| Formula | Case | Functional | Remark | Energy relative to the separated atoms at R = 0.7 Å [eV] | Energy relative to the separated atoms at R = 0.8 Å [eV] | Energy relative to the separated atoms at R = 0.9 Å [eV] | Energy relative to the separated atoms at R = 1 Å [eV] |
|---|---|---|---|---|---|---|---|
| an isolated pair of neutral Cr and Bi atoms | lowest electronic state found, relative to the separate atoms | scalar-relativistic ωB97M-V | not checked against measurements | 801.0 | 481.8 | 305.2 | 200.3 |